B2 ZnMn, on the lattice of MnAl / v2-sregTM / net spin moment: 1.60 μ_B/atom
NbZrSi2Sb2 in P4mm / PET-OMat-S (machine-learned potential) / bulk modulus: 114 GPa
AlCa2NO2 in Cmc2_1 / DFT (LDA) / atomic volume: 14.2 Å³/atom
HgSn2Pb2S5 in Cm, +1.5% biaxial strain in the (010) plane, other dimensions held / DFT-PBEsol / strain energy: 4.133 meV per atom / average of the two in-plane principal stresses (tension taken as positive): 1.710 GPa
MoW2S4Se2 in P-6m2 / rVV10 / formation energy per atom: -0.78 eV per atom
BaPBiO6 in P312 / DFT-HSE06 / C33: 130.8 GPa / C44: 35.02 GPa / polycrystalline Poisson's ratio ν (Hill average): 0.315 / vL (polycrystal): 5.260 km s⁻¹ / isotropic aggregate VS: 2.736 km s⁻¹ / Debye temperature (elastic): 374.1 K
Hg3CdS4 in P-43m / DFT-PBEsol / frequency of the highest optical mode at Γ in the computed cell: 278.1 cm-1 / mixing energy relative to CdS and HgS in the F-43m structure: 3.011 meV per atom
AuWHf2 in P4/mmm / HSE12s / Debye temperature (elastic): 228.8 K
Al2SSe2 in Cc, -1% biaxial strain in the (010) plane / DFT-r2SCAN / strain energy: 1.169 meV per atom / average of the two in-plane principal stresses (tension taken as positive): -0.782 GPa
TlMgKF4 in I4mm / DFT-r2SCAN / lowest Γ-point phonon frequency excluding acoustic modes (imaginary reported as negative): 64.60 cm-1 / mean high-frequency relative permittivity: 2.604 / n∞ (orientational average): 1.614 / birefringence Δn (ne − no): -0.059
Pt2RuZr3 in P4/mmm / SG4 / D(E) averaged from about 0.4 eV below to about 0.4 eV above EF: 0.768 states/eV per atom
In4NAs2Bi in R3m / DFT-PBEsol / D(E) averaged from about 0.2 eV below to about 0.2 eV above EF: 0.185 states/eV per atom / G_VRH: 16.78 GPa / polycrystalline Young's modulus (Hill): 45.61 GPa / C11: 74.98 GPa / C12: 42.75 GPa / C13: 37.64 GPa
SnIn2SrO6 in R-3 / DFT-PBEsol / static relative permittivity: 9.8
AlPt2Ti in Fm-3m, on the lattice of TiCu2Al / DFT-HSE06 (remark: without LO-TO splitting) / highest-frequency Γ mode without LO–TO splitting: 341 cm-1
Mg2Ca2Sr2AsP3 in Cm / DFT-PBEsol (remark: doubtful) / mean high-frequency relative permittivity: 8.590 / n∞ (orientational average): 2.931
SnIrTiLi in F-43m / PET-OMAD-S (machine-learned potential) / lowest Γ-point phonon frequency excluding acoustic modes (imaginary reported as negative): 162.3 cm-1